DFT results

| compound | space group | method | remark | energy of mixing from ZrTi2Te6 and ZrW2Te6 in the P-31m structure [meV/atom] |
|---|---|---|---|---|
| ZrTiWTe6 | P312 | rev-vdW-DF2 | doubtful: the cell and its end members may not have kept one structure | 6.817 |